Simulation summary

Crystal, System, Method, Remark, Result
a-SiO2 with a surface Si-CH3 concentration of 4.1 × 10¹⁴ cm⁻², "etch step (*O)3Si(CH3) + HF(g) + H2O(g) → (*O)3SiF + CH4(g) + H2O(g) (HF replacing CH3, with H2O as the proton's relay), at the Si that starts bonded to O at 1.61, O at 1.64, O at 1.66 and C at 1.84 Å, whose 1.84 Å bond breaks, 1.45 nm² cell", HSE06-D3(BJ)//r²SCAN+rVV10, r2SCAN+rVV10 missed its lab check on barriers; a lower path may exist; may include the release of crowding strain; one patch of a glass that a learned potential made; one site of one small amorphous model, activation energy from the adsorbed state 2.52 eV; transition-state energy minus the sum of the isolated reactant energies 1.62 eV; reverse barrier from the adsorbed products 3.67 eV
Si(100)-(2×1):H with one H per dimer atom, "reaction Si-H* + HfCp(OMe)3 → Si-Hf(C5H5)(OMe)2* + MeOH (HfCp(OMe)3 = (cyclopentadienyl)trimethoxohafnium), 1.18 nm² cell", ωB97M-V//r²SCAN+rVV10, r2SCAN+rVV10 missed its lab check on barriers, "activation barrier from the adsorbed state 1.27 eV; transition-state level, with the zero of energy at the separated reactants 0.60 eV"
amorphous HfO2 with 6.7 OH per 100 Å² of surface, "reaction C4H10O3P* + H* → C4H10 + HO3P* at a full inhibitor layer of butylphosphonic acid (bound by BuPO3H2 + OH* → PC4H10O3* + H2O; 3.3 per nm²), 1.19 nm² cell", rev-vdW-DF2//r²SCAN+rVV10, r2SCAN+rVV10 missed its lab check on layers' densities and losses; one patch of a glass that a learned potential made; other bonds change too, "energy barrier to reaction 3.33 eV; E_rxn, adsorbed final state 2.24 eV; reaction energy to the separated products 2.74 eV; by-product desorption energy 0.50 eV"
"OH- and NH-terminated β-Si3N4(0001) (6.0 OH/nm², 6.0 NH/nm²)", "reaction O-H* + HfCl4 → O-HfCl3* + HCl, 1.50 nm² cell", optB88-vdW//r²SCAN+rVV10, r2SCAN+rVV10 missed its lab check on barriers; a lower path may exist; includes a surface proton's move; the slab has a lower form, activation barrier from the adsorbed state 1.58 eV
amorphous Al2O3 with 7.2 OH per 100 Å² of surface, "reaction BuCCH → C6H9* + H* (by C-H scission; BuCCH = 1-hexyne), 1.11 nm² cell", r²SCAN+rVV10, this method missed its lab check on barriers; a lower path may exist; includes a surface proton's move; one patch of a glass that a learned potential made; the slab has a lower form, activation barrier from the adsorbed state 1.32 eV
bare TiN(100) surface, "reaction Ru(chd)(CO)3 → Ru(chd)(CO)2* + CO* (Ru(chd)(CO)3 = tricarbonyl(1,3-cyclohexadiene)ruthenium) at a full inhibitor layer of butanal (bound by butanal → C4H7O* + ½ H2; 5.6 per nm²), 1.78 nm² cell", optB88-vdW//r²SCAN+rVV10, "not checked against measurements; a structure isn't fully relaxed; from a constrained structure, not a true saddle; its electronic state is in doubt", activation barrier from the adsorbed state 5.41 eV
clean Si(001)-2×1 at an in-plane strain of −3.0%, "reaction Ge (second layer) + Si (top layer) → Ge (top layer) + Si (second layer) (direct exchange between the top two layers; the two bonded atoms swap places directly, with no adatom or vacancy to help), 2.22 nm² cell", RPBE//r²SCAN+rVV10, not checked against measurements; a bare dimer is flat rather than buckled in some state, ΔE‡ 1.09 eV; reverse reaction barrier 1.53 eV; effective energy barrier (largest climb from any state to any later state on the path) 1.09 eV
fluorinated β-Ga2O3(010) with 11.6 F/nm², "ligand transfer F* + Hacac → acac* + HF, which hands acac to a top Ga atom (originally bonded to 3 F and 2 O), 1.37 nm² cell", ωB97M-V//r²SCAN+rVV10, "r2SCAN+rVV10 missed its lab check on barriers; a lower path may exist; the saddle may be that of another motion; the surface is metastable, as it has a lower form", "activation energy from the adsorbed state 0.89 eV; relative energy of the transition state, with the separated reactants as zero -1.16 eV; reverse barrier from the adsorbed products 0.43 eV; overall activation energy with desorption included, taken as the largest climb from any state to a later one 1.14 eV"
bare Ru(0001) surface, "reaction C4H11OSi* + H2O → SiMe3(OMe) + OH* at a full inhibitor layer of methoxytrimethylsilane (bound by SiMe3(OMe) → SiC4H11O* + ½ H2; 2.5 per nm²), 1.57 nm² cell", RPBE//r²SCAN+rVV10, r2SCAN+rVV10 missed its lab check on layers' densities and losses; includes a rearrangement of the surface; some of the layer's molecules broke further as it was packed, activation barrier from the adsorbed state 0.64 eV
bare W(110) surface, "reaction SiMe2(C2H4CF3)(NMe2) → SiC6H13NF3* + CH3* (SiMe2(C2H4CF3)(NMe2) = (dimethylamino)dimethyl(3,3,3-trifluoropropyl)silane), 1.13 nm² cell", RPBE//r²SCAN+rVV10, r2SCAN+rVV10 missed its lab check on barriers, "activation barrier from the adsorbed state 0.92 eV; transition-state level, with the zero of energy at the separated reactants 1.66 eV"
otherwise hydrogen-covered germanium (001)-(2×1) surface, "reaction SiH3CH3(g) → SiH2CH3* + H* (dissociative adsorption) at the two atoms of one dimer (bare Ge and bare Ge), 2.56 nm² cell", HSE06-D3(BJ)//r²SCAN+rVV10, r2SCAN+rVV10 missed its lab check on barriers, activation energy from the adsorbed state 0.71 eV; ΔE‡ measured from the infinitely separated reactants 0.10 eV; reverse reaction barrier 1.96 eV; effective energy barrier (largest climb from any state to any later state on the path) 0.71 eV
clean 2×1-reconstructed Si(001) surface with one Sb impurity just beneath the reaction site, "reaction SiH2Cl2(g) → SiHCl2* + H* (dissociative adsorption) at the two atoms of one dimer (bare Si and bare Si), 2.36 nm² cell", r²SCAN+rVV10, this method missed its lab check on barriers, activation energy from the adsorbed state 0.23 eV; ΔE‡ measured from the infinitely separated reactants -0.17 eV; reverse reaction barrier 2.01 eV; effective energy barrier (largest climb from any state to any later state on the path) 0.23 eV
CaF2(111) slab, "ligand transfer F* + Si(CH3)4 → CH3* + SiF(CH3)3, which hands CH3 to a top Ca atom (originally bonded to 7 F), 1.52 nm² cell", r²SCAN+rVV10, this method missed its lab check on barriers; a lower path may exist, "activation energy from the adsorbed state 2.52 eV; relative energy of the transition state, with the separated reactants as zero 2.17 eV; reverse barrier from the adsorbed products 1.17 eV; overall activation energy with desorption included, taken as the largest climb from any state to a later one 2.52 eV"
FSG (SiOF) with 7 at.% F (modeled as Si36F8O68), "reaction Si-O + H2O → Si-OH + H-O of one molecule with one Si-O bond, at the bond with the lowest transition state found", r²SCAN+rVV10, "barely checked against measurements; the glass is a bond-switching model; probably about 0.2 eV too low, to judge by coupled cluster on molecules", barrier to reaction from the molecule's energetically most favourable state beside the bond 0.89 eV
AlN(0001) with 75% of the surface Al atoms bearing NH2 and 25% bearing NH3, "reaction Mo(MeCp)(CO)2(NO) → Mo(MeCp)(CO)(NO)* + CO (Mo(MeCp)(CO)2(NO) = dicarbonyl(methylcyclopentadienyl)(nitrosyl)molybdenum), 1.00 nm² cell", r²SCAN+rVV10, this method missed its lab check on barriers; the polar slab has an unscreened field, "activation barrier from the adsorbed state 1.71 eV; transition-state level, with the zero of energy at the separated reactants 1.01 eV"
"amorphous WO3 with an OH density of 4.1 nm⁻², as a model of native W oxide", "reaction RuO4 → RuO4 (which only trades O with the surface, and is left with no bond to it), 1.46 nm² cell", rev-vdW-DF2//r²SCAN+rVV10, r2SCAN+rVV10 missed its lab check on barriers; one patch of a glass that a learned potential made; the saddle covers only part of the step; the saddle may be that of another motion, "activation barrier from the adsorbed state 1.11 eV; transition-state level, with the zero of energy at the separated reactants 0.62 eV"